Simulation summary

compound; symmetry; system; functional; remark; density of states within about 0.2 eV of the Fermi level [states/eV per atom]
Pd2Ag2Al; No. 139; (110) face, film thickness 4.1 Å; r²SCAN; doubtful; 0.379
Sr2CaAg6; P6/mmm; -; AM05; -; 0.354
LaNi3Zn2; -; slab model of the (110) surface, ca. 12 Å thick, in the ordered crystal's own setting; MS-B86bl; -; 0.664
Au5Ag4Ge; No. 123; (101) face, film thickness 8.6 Å; HSE06; -; 0.259
NbIr2Cu; -; (100) film, about 8 Å thick ({110} on the underlying tetragonal axes), with Ag for the outermost Cu; PBEsol; -; 0.836
PtGeSb; No. 14; (001) face, film thickness 8.8 Å; PBEsol; -; 0.475
Ti2NbSi6; No. 21; (001) face, film thickness 6.6 Å; LDA; -; 1.000
Ag3Cu7; No. 99; (110) face, film thickness 3.9 Å; LDA; doubtful; 0.271